* triclinic C32H26O6 [P-1]: r2SCAN+rVV10 mean C Bader volume 9.5 Å³, mean H Bader volume 6.4 Å³, mean O Bader volume 15.3 Å³
* 3R-TaS2: r2SCAN+rVV10 shifted to the HSE06 gap ordinary refractive index at 589 nm 2.79, index of refraction along c at a wavelength of 589 nm 2.45
* orthorhombic Zn2NI [Pnma]: r2SCAN shifted to the HSE06 gap direct absorption onset at α = 1 μm⁻¹ 3.18 eV, calculated absorption threshold measured from the band-gap energy 0.25 eV, direct absorption onset at α = 10 μm⁻¹ 4.17 eV, direct absorption coefficient at 589 nm 0.00 per μm, photovoltaic efficiency limit of a 0.5 μm film from direct optical transitions 3.1 %
* trigonal intermetallic ScCu2AgGa2 [P-3m1]: r²SCAN ρλ product along the least favorable axis 11.4 ×10⁻¹⁶ Ω m²